Calculated properties

Q: What does HSE06 give for Ag2PtO3 (space group C2/m)?
A: The computed smallest direct band-gap energy Eg,dir is 1.34 eV.